Computed values

crystal; system; functional; nearest-neighbor Ir–N distance (3 N atoms) [Å]; Ir–N stretching force constant for the 3 nearest N neighbors [eV/Å²]; interatomic distance r(Ir–N) to the 4th closest N atom [Å]; spring constant along the line from iridium to the 4th closest nitrogen atom [eV/Å²]
wurtzite GaN; iridium substituting for gallium (Ir_Ga), q = +2; r²SCAN; 1.94; 12.6; 1.98; 10.7